LiSbSe$_{2}$ (0 1 0) [P2$_{1}$/m] (17.2 Å film) was studied in revPBE+D3(BJ), where its CBM depth below vacuum equals 4.4 eV.

Within HSE06@PBE, neutral selenium on the tellurium site (SeTe) in a sheet of ordered AlTe$_{0.5}$Se$_{0.5}$ (36-atom cell) (remark: doubtful) is found to have a CBM depth below vacuum of 3.3 eV.